First-principles data

SrIn2Bi2 in Cmcm was studied in r²SCAN+rVV10, where its reflectance at 450 nm equals 67 %, its reflectance at 550 nm equals 65 %, its reflectance at 633 nm equals 61 % and its reflectance at 650 nm equals 60 %. Within DFT-r2SCAN, SrAg₃Ge in I4mm is found to have a reflectance at 450 nm of 59 %, a reflectance at 550 nm of 61 %, a reflectance at 633 nm of 54 % and a reflectance at 650 nm of 53 %. Li4P3 in Pnma was studied in DFT-r2SCAN, where its reflectance at 450 nm equals 25 %, its reflectance at 550 nm equals 20 %, its reflectance at 633 nm equals 29 % and its reflectance at 650 nm equals 30 %. Within DFT-r2SCAN, FeCoNiAl in F-43m is found to have a reflectance at 450 nm of 63 %, a reflectance at 550 nm of 49 %, a reflectance at 633 nm of 55 % and a reflectance at 650 nm of 58 %. BaMg2IrZn in P4/mmm was studied in DFT-r2SCAN, where its reflectance at 450 nm equals 41 %, its reflectance at 550 nm equals 38 %, its reflectance at 633 nm equals 34 % and its reflectance at 650 nm equals 32 %. MoRhPt₄ in C2/m was studied in DFT-r2SCAN, where its reflectance at 450 nm equals 70 %, its reflectance at 550 nm equals 71 %, its reflectance at 633 nm equals 70 % and its reflectance at 650 nm equals 70 %. Within DFT-r2SCAN, Mn5Co in P4/mmm is found to have a reflectance at 450 nm of 47 %, a reflectance at 550 nm of 45 %, a reflectance at 633 nm of 49 % and a reflectance at 650 nm of 49 %. Within DFT-r2SCAN, BaGeF in R3̄m is found to have a reflectance at 450 nm of 37 %, a reflectance at 550 nm of 34 %, a reflectance at 633 nm of 36 % and a reflectance at 650 nm of 35 %. LaPdGa₂ in R3̄m was studied in DFT-r2SCAN, where its reflectance at 450 nm equals 48 %, its reflectance at 550 nm equals 42 %, its reflectance at 633 nm equals 53 % and its reflectance at 650 nm equals 55 %. Within DFT-r2SCAN, Sc₃BiPO in P2₁/m is found to have a reflectance at 450 nm of 39 %, a reflectance at 550 nm of 40 %, a reflectance at 633 nm of 37 % and a reflectance at 650 nm of 37 %. Pd₄CuGaAs in P4/mmm was studied in DFT-r2SCAN, where its reflectance at 450 nm equals 51 %, its reflectance at 550 nm equals 58 %, its reflectance at 633 nm equals 58 % and its reflectance at 650 nm equals 58 %. Sr₂Pd₄CuSn₃ in P4̄m2 was studied in DFT-r2SCAN, where its reflectance at 450 nm equals 47 %, its reflectance at 550 nm equals 52 %, its reflectance at 633 nm equals 64 % and its reflectance at 650 nm equals 66 %. Within DFT-r2SCAN, NiCu5 in C2/m is found to have a reflectance at 450 nm of 59 %, a reflectance at 550 nm of 65 %, a reflectance at 633 nm of 68 % and a reflectance at 650 nm of 68 %. Within DFT-r2SCAN, LaPtGa2 in Cmcm is found to have a reflectance at 450 nm of 46 %, a reflectance at 550 nm of 45 %, a reflectance at 633 nm of 46 % and a reflectance at 650 nm of 48 %. Y₂Ni₃CuP₄ in P4̄m2 was studied in DFT-r2SCAN, where its reflectance at 450 nm equals 50 %, its reflectance at 550 nm equals 49 %, its reflectance at 633 nm equals 47 % and its reflectance at 650 nm equals 46 %. HfRhPtCu in Pmmm was studied in DFT-r2SCAN, where its reflectance at 450 nm equals 61 %, its reflectance at 550 nm equals 60 %, its reflectance at 633 nm equals 58 % and its reflectance at 650 nm equals 58 %.